* the reaction Al(CH3CH(CH2)CH3)3* + CoCl2* → Al(CH3CH(CH2)CH3)3Cl* + CoCl* on Al/Co-terminated CoAl(110): r²SCAN+rVV10//rev-vdW-DF2 (remark: the same calculation in rev-vdW-DF2 missed its lab check; the energy of spin polarization is rev-vdW-DF2's; the program warned about an electronic state; may be too high, as its change with spin is borrowed; only an estimate, as no saddle converged; the slab's lower magnetic state isn't used; the top lies below the separated reactants or products) activation barrier from the separately adsorbed reactants 0.10 eV
* clean C54-TiSi2(001) slab, C atom (bonded to 3 H and C; one of 2 alike) of intact adsorbed AlMe2(OiPr), surface coverage 0.64 nm⁻²: PBEsol ΔSCF on r²SCAN+rVV10 geometries (remark: not checked against measurements; the thin slab distorts; the surface is metastable, as it has a lower form; a bond of the surface opens) core-level C 1s binding-energy shift (relative to C bonded to 3 H and C in gaseous AlMe2(OiPr), after adding the adsorbate-free surface's work function) -1.32 eV